rev-vdW-DF2 gives the reaction Mo((CH3)3CN)2(N(CH3)2)2* → Mo((CH3)3CN)2(N(CH3)2)* + N(CH3)2* on Mo(110) precovered with 14.3 Al per nm² (1.75 nm² cell) a Mo-N bond length in the transition state (breaking bond) of 2.98 Å, a magnitude of the imaginary frequency at the transition state in the rigid-slab approximation of 141 cm^-1, a Q_ads^TS (Bader, net) of -2.55 e and a ZPE correction to Ea,fwd of -0.03 eV.
rev-vdW-DF2 predicts that the reaction Mo((CH3)3CN)(N(CH3)2)* → Mo((CH3)3CN)* + N(CH3)2* on Mo/Si-terminated tetragonal MoSi2(110) has a Mo-N bond length in the transition state (breaking bond) of 3.04 Å, a magnitude of the imaginary frequency at the transition state in the rigid-slab approximation of 150 cm^-1, a Q_ads^TS (Bader, net) of -0.78 e and a ZPE correction to Ea,fwd of -0.06 eV.